Computed values

PBEsol on HSE06 geometries predicts that Au on Si's site next to Sb on Si's site in diamond cubic Si (Fd-3m) (charge +1, spin 1/2, about Cs symmetry, nucleus: Si with 3 Si at 2.31 to 2.40 Å and 1 Au at 2.41 Å, 4.02 Å from the atom with the most spin, mean of 2 alike) (remark: the ground state is unsure) has a net spin on the atom (in its Voronoi cell) of 0.049 electrons. r2SCAN molecular dynamics gives one impact of a neutral 25 eV Ar atom on reconstructed F-terminated a-SiO$_2$ surface (incident along the surface normal, aim point 0.1 Å from the topmost Si, trajectory 0.89 Å from F (0.8 Å above the top) and 0.10 Å from Si (0.4 Å below the top), T = 0 K, depth measured down from the topmost host atom (negative above)) (remark: one trajectory, not a mean; a learned potential made the glass) a distance from the projectile to its nearest atom (at 1.2 fs) of 3.25 Å, a distance from the projectile to its nearest atom (at 7.1 fs) of 2.63 Å, a distance from the projectile to its nearest atom (at 13.1 fs) of 2.04 Å, a distance from the projectile to its nearest atom (at 19.5 fs) of 1.67 Å, a distance from the projectile to its nearest atom (at 21 fs) of 1.67 Å and a distance from the projectile to its nearest atom (at 28.3 fs) of 1.95 Å. ωB97M-V//ωB97X-D3(BJ) gives gaseous TaCl2(OH)⁻ (rearranged, anion of: dichloro(hydroxo)tantalum) a ground-state spin multiplicity of 2. DFT-HSE06 predicts that nitrogen in an interstitial position paired with a titanium dopant on a silicon site ($\mathrm{N_{i}}$–$\mathrm{Ti_{Si}}$) in 4H-SiC (4H polytype, charge +2, spin 1/2, on the quasi-cubic site of Si, about Cs symmetry, nucleus: C with 4 Si at 1.83 to 1.89 Å, 2.69 Å from the atom with the most spin, mean of 2 alike) has a principal ¹³C hyperfine value (smallest in size) of 8.24 MHz, a principal ¹³C hyperfine value (middle in size) of 8.37 MHz, a principal ¹³C hyperfine value (largest in size) of 15.4 MHz and a core-polarization part of the isotropic ¹³C hyperfine coupling of -1.95 MHz. r2SCAN+rVV10 predicts that a C atom (bonded to 3 H and O; one of 4 alike) of intact adsorbed Hf(OMe)4 on hydroxylated ($\bar{1}$11) face of monoclinic-phase ZrO$_2$ bearing 4.5 bridging OH groups per square nanometer (coverage 0.75 × 10¹⁴ cm⁻²) (remark: a bond of the surface opens) has a shortest bond length C-H of 1.09 Å, a longest bond length C-H of 1.10 Å, a bond length C-O of 1.40 Å and a height above the adsorbate-free surface's top heavy atom of 4.0 Å. PBEsol on HSE06 geometries gives a copper dopant on a hafnium site (CuHf) in hafnon (HfSiO$_4$) (charge +1, spin 2, about C1 symmetry, nucleus: Cu with 5 O at 1.93 to 2.06 Å, part of the defect and with the most spin) (remark: not checked against measurements; a lower, rearranged state exists) a quadrupole coupling eQVzz/h of ⁶³Cu of 9.58 MHz. PBEsol ΔSCF on r2SCAN geometries predicts that a zirconium dopant on an yttrium site paired with a hafnium dopant on an yttrium site (ZrY–HfY) in cubic Y$_2$O$_3$ (charge 0, on the Y site with 6 O at 2.25 to 2.33 Å, atom: O with 1 Hf at 2.02 Å and 2 Y at 2.24 to 2.31 Å, 2.0 Å from the defect) (remark: such values missed their lab check) has a core-level O 1s binding-energy shift (relative to the perfect crystal) of -0.18 eV. r2SCAN+rVV10 gives N-covered Al(100) at a coverage of 6.3 N atoms/nm², starting from the clean surface (surface unit cell of 1.27 nm²) (remark: a rebuilt layer, which a real surface needn't reach; from a provisional projection) a mean N-Al ICOHP (added N bonded to 3 Al) of -6.56 eV and a mean N-Al bond order ICOBI (added N bonded to 3 Al) of 0.80. DFT-r2SCAN predicts that Mg on Hf's site next to Ti on Hf's site in monoclinic HfO2 (P21/c) (charge -2, atom: Ti with 7 O at 1.80 to 2.37 Å, part of the defect) has a Bader charge of Ti (ground state) of 2.29 e. rev-vdW-DF2 predicts that Pb substitutional at the Sn site of freestanding single-layer 1T-SnSe$_2$ (remark: not checked against measurements) has a formation energy when neutral (from fcc Pb and α-Sn) of 1.04 eV. DFT-r2SCAN predicts that a Zn atom (bonded to 4 O; 3.40 Å from the defect) at an O vacancy holding one H (charge +1; as H on metal; the missing O was bonded to 1 Ga and 2 Zn; nearest metals Ga at 1.7 Å, Zn at 1.9 Å, Zn at 3.3 Å, Zn at 3.3 Å and Ga at 3.3 Å) in amorphous gallium zinc oxide with an atomic Ga:Zn ratio of 1:2 (remark: such values missed their lab check; a learned potential made the glass) has a quadrupole coupling C_Q of ⁶⁷Zn of 13.2 MHz and a field-gradient asymmetry η of 0.64. r2SCAN+rVV10 gives the etch step *ReF4 + *F → ReF5(g) (the Re is an adatom, and takes F from the terrace) on Re(0001) at a terrace loading of 3.8 F/nm² (surface unit cell of 1.05 nm²) (remark: not checked against measurements; the open-shell product is less sure) a reaction energy (to the separated products) of 4.05 eV, a desorption energy of the gaseous product of 3.09 eV and a desorption energy of the gaseous product (from its lowest adsorbed form found) of 3.82 eV. ωB97M-V//ωB97X-D3(BJ) predicts that the gas-phase reaction SiBr$_3$NH$_2$ + NH$_3$ → SiBr$_2$(NH$_2$)$_2$ + HBr has a Eckart tunneling factor at the highest transition state (100 °C) of 1, a Eckart tunneling factor at the highest transition state (200 °C) of 1, a Eckart tunneling factor at the highest transition state (300 °C) of 1 and a Eckart tunneling factor at the highest transition state (400 °C) of 1. r2SCAN+rVV10 on rescaled rev-vdW-DF2 geometries gives Ru in place of one Al atom in the top plane of the Al/Ru-terminated RuAl(110) surface (remark: the same calculation in rev-vdW-DF2 missed its lab check on pure metals; the slab may have a lower magnetic state; reference state: magnetic, but relaxed without spin) a segregation energy (from the like site 4.2 Å deep, negative if this site is favored) of -0.04 eV. r2SCAN molecular dynamics gives the recoil ejection of WH from the surface of clean W(110) + 14.2 H/nm² (outward-normal kick to the whole WH group incl. shared ligands, 10 W-W, 2 W-H and 2 H-W bonds to the surface, W 1.10 Å below the highest atom, 0.85 nm² cell, 0 K, single trajectory at 11.74 eV recoil, departing fragment = kicked atoms plus ligands still attached, minus any that broke away) a force pulling the departing fragment back (at 164.26 fs) of 0.56 eV/Å, a force pulling the departing fragment back (at 211.7 fs) of 0.70 eV/Å and a force pulling the departing fragment back (at 263.62 fs) of 0.22 eV/Å. LAK on r2SCAN geometries gives an O atom (bonded to 2 Ga and 1 Zn; 3.01 Å from the defect) at interstitial H (charge -1; as a hydroxyl; nearest metals Zn at 2.6 Å, Ga at 2.6 Å, Zn at 2.7 Å, Zn at 2.8 Å and Ga at 2.9 Å) in amorphous gallium zinc oxide with an atomic Ga:Zn ratio of 1:1 (remark: such values missed their lab check; a learned potential made the glass; metals trap two of the electrons) a quadrupole coupling C_Q of ¹⁷O of 4.88 MHz.